Computed values

Compound, Space group, Case, Theory, Remark, Result
surface reaction CH3CH2OH_ads → CH2CH2OH_ads + H_ads on Rh(111) with 9.9 × 10¹⁴ cm⁻² of preadsorbed F, -, surface cell area 1.01 nm², r2SCAN+rVV10//rev-vdW-DF2, the same calculation in rev-vdW-DF2 missed its lab check on clean surfaces' barriers; any barrier to entering the layer is left out; the slab's lower magnetic state isn't used, energy of the transition state relative to the gas-phase reactant -1.09 eV
Ag replacing Cu at the Σ5 [001](210) symmetrical tilt boundary of fcc Cu, -, "1 Ag/(0.14 nm² GB), tension ⊥ GB, T = 0 K, fixed lateral cell, 30-site bicrystal, min. width 3.6 Å, GB–GB distance 12 Å, ε vs. clean bicrystal length, tension > 0", PBEsol, -, normal stress (at 18% strain) 17.5 GPa; normal stress (at 19.5% strain) 17.6 GPa
anatase titania, -, titanium-site palladium, DD-RSH-CAM, a further charge may be stable, lowest stable charge -3 e
Nb4N3, I4/mmm, "vacancy-mediated manganese diffusion, replacing niobium, with a niobium-site vacancy as its partner", r²SCAN, this method missed its lab check, activation energy of diffusion at a fixed vacancy concentration 3.40 eV
c-silicon, -, "germanium on a lattice site next to an interstitial copper atom, charge 0, spin 1/2, about C2v symmetry, nucleus: Si with 4 Si at 2.35 to 2.36 Å, 4.8 Å from the atom with the most spin, mean of 2 alike", DD-PBE0 on HSE06 geometries, probably depends on the cell's size, net spin on the atom (in its Voronoi cell) 0.023 electrons
the gas-phase oxidative addition RhCl3 + H2O → RhH(OH)Cl3, -, -, transition-state theory with Eckart tunneling on CCSD(T)//ωB97X-D3(BJ), "the same calculation in ωB97M-V missed its lab check on rates; a ground state's spin is unsure; needs a change of spin, so may be far slower; may be far slower at low pressure; a path in another spin may be far faster; its basis overbinds saddles with such heavy atoms, so the barrier is probably too low", "log10 of the rate constant in cm³ molecule⁻¹ s⁻¹ (100 °C, triplet path, high-pressure limit) -30.5; log10 of the rate constant in cm³ molecule⁻¹ s⁻¹ (200 °C, triplet path, high-pressure limit) -26.8; log10 of the rate constant in cm³ molecule⁻¹ s⁻¹ (300 °C, triplet path, high-pressure limit) -24.2; log10 of the rate constant in cm³ molecule⁻¹ s⁻¹ (400 °C, triplet path, high-pressure limit) -22.4"
"HfO2 in the antipolar Pbca structure, dual-substituted on the cation sublattice with 3.12% Mg and 6.25% Ta", -, "stress-free, Hf29Ta2MgO64 SQS supercell, one configuration", HSE06 on r2SCAN+rVV10 geometries, not checked against measurements, highest filled level relative to the polar Pca21 phase's (aligned at the anions) -0.07 eV; lowest empty level relative to the polar Pca21 phase's (aligned at the anions) -0.05 eV
(110) surface of molybdenum with a 2×1 superstructure of oxygen in threefold hollows at half-monolayer coverage, -, "surface Mo atom (bonded to O and 10 Mo, and to C of the adsorbate; 1.1 Å below the adsorbate-free surface's top heavy atom) beside reacted Hf(MeCp)2Me(OMe) (split into C13H17HfO (on Mo and O) and CH3 (on Mo)), coverage = 0.55/nm2", r2SCAN ΔSCF on r2SCAN+rVV10 geometries, "its lab check passed, but had no case like this; other products may be lower", "core-level Mo 3d5/2 binding energy (from the Fermi level, calibrated to one measured line) 228.13 eV; core-level Mo 3d5/2 binding-energy shift (relative to the substrate's own line) 0.24 eV; initial-state part of the Mo 3d5/2 shift (relative to the substrate's own line) 0.34 eV; final-state (screening) part of the Mo 3d5/2 shift (relative to the substrate's own line) -0.10 eV"
diamond-cubic Ge, Fd-3m, "P on Ge's site next to a vacancy of Ge, at the measured lattice, charge -2, spin 1/2, about Cs symmetry, nucleus: Ge with 4 Ge at 2.45 to 2.46 Å, 4.32 Å from the atom with the most spin, mean of 2 alike", r2SCAN on HSE06 geometries, probably depends on the cell's size; sensitive to the k-mesh; the isotropic part lacks core polarization, isotropic ⁷³Ge hyperfine coupling a -4.61 MHz; axial ⁷³Ge hyperfine coupling b (A∥ = a + 2b) -1.02 MHz
otherwise H-covered 3C-SiC(001)-2×1, -, "reaction N2(g) → N2* (addition to dangling bonds; one N atom bonds to each site) at the two atoms of one dimer (bare Si and bare Si), 1.52 nm² cell", RPBE//r2SCAN+rVV10, not checked against measurements; one of the step's bonds has already formed, adsorption energy before reaction (negative if bound) 0.19 eV
wurtzite ZnO, P63mc, "Cu on Zn's site next to a vacancy of Zn, net spin 4 μB at charge +1 and 3 μB at charge 0", DD-r2SCAN, the spin is unsure; a lower electronic state was found; such values missed their lab check, emission width at 0 K (electron capture at charge +1) 0.43 eV
wurtzite aluminum nitride, -, "aluminum-site platinum, charge 0, spin 3/2, about C3v symmetry, nucleus: Al with 4 N at 1.89 to 1.91 Å, 5.02 Å from the atom with the most spin", PBEsol on HSE06 geometries, the isotropic part lacks core polarization, isotropic ²⁷Al hyperfine coupling a 3.30 MHz; axial ²⁷Al hyperfine coupling b (A∥ = a + 2b) 0.47 MHz
Al8Mo3, C2/m, "Mo on Al's site paired with interstitial Al, lowest such form found, cell with β = 101°", RPBE + dilute-defect thermodynamics, not checked against measurements, effective (Arrhenius) formation energy at 300 °C (stoichiometric crystal) 4.99 eV; effective (Arrhenius) formation energy at 300 °C (0.2 at.% excess Al) 6.35 eV; effective (Arrhenius) formation energy at 300 °C (0.2 at.% excess Mo) 3.83 eV
amorphous In-Ga-Zn-O (In:Ga:Zn = 4:1:1), -, "Ga atom (bonded to 4 O at 1.79 to 1.93 Å), sample 5, generated by quenching, no defect introduced", LAK on r2SCAN geometries, such values missed their lab check; a learned potential made the glass, quadrupole coupling C_Q of ⁷¹Ga 25.7 MHz
extra O atom at an interstitial site near the amorphous La2O3/amorphous SiO2 interface, -, "a-La2O3, distance to interface 1 = 4.4 Å, q = +2: bonds to 2 La + 1 Si, q = -2: bonds to 2 La + 1 Si", r²SCAN, one site in one model; includes a wider rearrangement of the stack; the defect moves or rebonds away from this site; its depth differs with its charge; the same calculation in HSE06 missed its lab check, transition level above valence band of amorphous La2O3 (0/-2) 1.00 eV
osmium, P63/mmc, "N_i diffusion, along [001], the fastest diffusion direction", r2SCAN+rVV10 + harmonic transition-state theory on rescaled r2SCAN geometries and vibrations, the same calculation in r2SCAN missed its lab check on diffusivities; reaching this path from the most stable site may cost more, log10 of the diffusivity in m²/s (100 °C) -22.3; log10 of the diffusivity in m²/s (400 °C) -15.2; log10 of the diffusivity in m²/s (800 °C) -11.9; activation energy of diffusion (Arrhenius slope at 400 °C) 1.18 eV; log10 of the diffusion prefactor D0 in m²/s (400 °C) -6.4
amorphous ternary oxide containing gallium and zinc in a mole ratio of 1 to 2, -, O atom (of those within 4 Å) whose 1s level changes most at an O vacancy holding one H (charge -1; with two electrons trapped on metals), LAK ΔSCF on r2SCAN geometries, not checked against measurements; a learned potential made the glass; some sites may ionize in a larger cell; some sites include a lasting rearrangement of the glass; most sites are probably less stable than at charge +1, scatter (1σ) of the core-level O 1s binding-energy shift (over 23 sites) 0.35 eV
gaseous InH2(OEt), -, name: ethoxodihydridoindium, G0W0@ωB97X-D3(BJ)//ωB97X-D3(BJ), not checked against measurements, "binding energy of occupied level 8 (counted from the highest, with levels of like energy grouped) 16.1 eV; binding energy of occupied level 9 (counted from the highest, with levels of like energy grouped) 19.9 eV; binding energy of occupied level 10 (counted from the highest, with levels of like energy grouped) 23.5 eV; binding energy of occupied level 11 (counted from the highest, with levels of like energy grouped) 24.8 eV; binding energy of occupied level 12 (counted from the highest, with levels of like energy grouped) 24.9 eV; binding energy of occupied level 13 (counted from the highest, with levels of like energy grouped) 29.7 eV"
H2SO5-induced Si–C bond oxidation in aqueous medium for a cluster mimicking low-k SiOC:H (Si(OSiH3)2(OH)-CH3), -, "3 additional explicit water molecules, 1 M preassociated etchant, stepwise oxidation", ωB97M-V/C-PCM//B3LYP-D4, "this method missed its lab check; B3LYP-D4 and ωB97M-V disagree, so the saddle may be misplaced; probably too high, as this functional overestimates saddles with a long O-O bond", "Gibbs energy barrier at 25 °C (largest rise from the reactants or any minimum reached first) 174.6 kJ/mol; log10 of the Eyring rate per bond in s⁻¹ (25 °C, 1 mol/L of preassociated etchant) -17.8"
Ti interstitial in a-HfSiO4, -, "in charge state +4, EF = (E_VBM + E_CBM)/2, averaged over the most favourable site per cell", DD-PBE0 on r2SCAN geometries, not checked against measurements; a learned potential made the glass, solution energy (against a free Ti atom) -6.38 eV
bare (110) surface of NiAl, -, "ordered monolayer of the carboxylic acid C12H22O2 (R-COOH → RCOO* + ½ H2, R = undec-10-enyl), 4.33 molecules/nm², 1 per cell", rev-vdW-DF2, not checked against measurements, "reaction energy per molecule (from the uncoated surface and the gas, negative if favourable) -2.36 eV; reaction energy per area (from the uncoated surface and the gas, negative if favourable) -10.2 eV/nm²; work function of the uncoated surface 4.95 eV"
"fluorinated rutile SnO2(110), with 9.3 F per nm²", -, "reaction Sn* + 4 F* + 3 C2H6(g) → Sn vacancy + SnF(C2H5)3(g) + 3 HF(g) at a top Sn atom (originally bonded to 5 O and 1 F), 1.29 nm² cell", RPBE//r2SCAN+rVV10, r2SCAN+rVV10 missed its lab check on which materials etch; sensitive to the slab's thickness, overall reaction energy per atom removed 4.92 eV
wet-chemical Ge-Si bond oxidation in SiGe (GeH(SiH3)(OH)-SiH3 cluster) by aqueous H2O2 containing HF, -, "3 additional explicit water molecules, 1 M preassociated etchant, stepwise oxidation", ωB97M-V/SMD//B3LYP-D4, this method missed its lab check, "Gibbs energy of the reactant complex relative to the separated reactants (25 °C) 20.9 kJ/mol; Gibbs energy of the first transition state relative to the separated reactants (Si-F forms and 2 H transfers, 25 °C) 63.3 kJ/mol; Gibbs energy of the intermediate relative to the separated reactants (with the bond whole, 25 °C) 16.0 kJ/mol; Gibbs energy of the second transition state relative to the separated reactants (Ge-O forms, Si-O forms, Ge-Si breaks, O-O breaks and 2 H transfers, 25 °C) 76.5 kJ/mol; Gibbs energy of the product complex relative to the separated reactants (25 °C) -437.4 kJ/mol"
niobium monocarbide, Fm-3m, Zn_i diffusion, r²SCAN, -, Bader charge of Zn (in the lowest state) 0.49 e; magnetic moment of Zn (in the lowest state) 0 μB; relaxation volume (in the lowest state) 17.3 Å³; shortest Zn-C distance (in the lowest state) 1.98 Å; shortest Zn-Nb distance (in the lowest state) 2.33 Å